According to DFT-r2SCAN, the (001) surface of HfTi2N2 in Immm, no. 71 (half a layer of Hf termination above N) has an electron work function of 2.68 eV.

According to DFT-r2SCAN, the (100) surface of Fe3Ir in P4/mmm, no. 123 (2 Fe termination above FeIr) has an electron work function of 4.72 eV.